Calculated properties

| Compound | Space group | Case | Theory | Remark | Result |
|---|---|---|---|---|---|
| Sc6AlN7 | I4/mmm | - | GGA-PBEsol | - | polycrystalline shear modulus in the Voigt-Reuss-Hill approximation 166.1 GPa; E_Hill 396.1 GPa; second-order elastic constant C11 438.0 GPa; second-order elastic constant C12 85.70 GPa; second-order elastic constant C13 115.3 GPa |
| Y2AgCu4Ga3 | C222 | - | r2SCAN+SOC | - | DOS near E_F (about ±0.4 eV) 0.503 states/eV per atom |
| CuGa₂AsTe₂ | - | (100) film, ≈10-Å-thick layer with the outermost As substituted by Bi, indices in the ordered crystal's lattice basis | GGA-PBEsol | - | mean nearest-neighbour (NN) spacing 2.511 angstrom; thickness between the outermost atoms 9.247 angstrom; distance from a substituent to the closest unsubstituted atom of the slab 2.640 angstrom |
| TmNi4Au | F-43m | Cd substituting for Au, 1 in 4 | GGA-PBEsol | doubtful: the cells may be in different spin or electronic states, so their differences needn't come from the stated change | DOS near E_F (about ±0.4 eV) 2.006 states/eV per atom; spin polarization near E_F -57.19 %; net spin magnetization integrated over the cell 10.02 μ_B; maximum spin magnetic moment on a single atom 1.575 μ_B |
| monoclinic IrSnSe | P2₁/c | As-on-Sn substitution (As_Sn), 1/12 substitution | r²SCAN | - | cell parameter a 6.419 angstrom; b 6.349 angstrom; unit cell dimension c 6.452 angstrom; avg. dopant–NN distance (4 neighbors) 2.567 angstrom; change in cell volume per atom -0.702 % |
| trigonal TiIrSi | P31m | neutral Ti monovacancy (V_Ti), 27-atom host supercell, chemical potentials taken from the elemental phases | BEEF-vdW | doubtful: it includes the strain energy of another functional's geometry | ΔE_f 2.84 eV |
| Ge₃O₄ | - | (010) film, ~12 Å thick, outermost O replaced by S | HSE06 | - | ionization potential (IP) 5.43 eV |
| monoclinic ordered CdGeAs₁.₅P₀.₅ | C2 | - | GGA-PBEsol | - | mixing energy relative to CdGeP₂ and CdGeAs₂ in the I4̄2d structure 2.479 meV per atom |
| orthorhombic CoNi₂ | Immm | (001) surface, film thickness 3.7 Å | HISS | doubtful: the cells may be in different spin or electronic states, so their differences needn't come from the stated change | net magnetic moment μ 1.29 μB per atom |
| trigonal Ti₉MnGe₇ | P3̄1m | distant pair | PET-OMat-S (machine-learned potential) | - | defect pairing energy (negative when pairing is favourable) -0.072 eV |
| monoclinic ordered CrAl₀.₅In₀.₅Se₃ | Cm | - | rev-vdW-DF2 | - | formation enthalpy -0.55 eV per atom |
| cubic Sc₂Ni₆B | Fm3̄m | (111) surface, film thickness 8.6 Å | LDA | - | WF 4.56 eV |
| hexagonal Zr₁₀Ga₃Sb₃ | P6̄2m | neutral Ga monovacancy (V_Ga), 32-atom host supercell, chemical potentials taken from the elemental phases | BLYP | doubtful: it includes the strain energy of another functional's geometry | ΔE_f 2.77 eV |
| monoclinic Ca₃Pt₆PdB₂ | C2/m | neutral Ca monovacancy (V_Ca) (20-fold site), supercell size: 36 atoms | r²SCAN | - | average outward movement of the atoms coordinating the defect site -0.042 angstrom; max. displacement of host atoms 0.454 angstrom |
| orthorhombic SnTe (stannous telluride) | Pnma | sheet, 1L | HSE06 | doubtful: it includes the strain energy of another functional's geometry | formation enthalpy -0.22 eV per atom |
| tetragonal FeCoPt₂ | I4/mmm | (100) surface, film thickness 3.8 Å | PBEsol+SOC | - | DOS near E_F (about ±0.2 eV) 1.071 states/eV per atom; maximum spin magnetic moment on a single atom 3.086 μ_B; maximum on-site orbital magnetic moment (absolute value) 0.097 μ_B |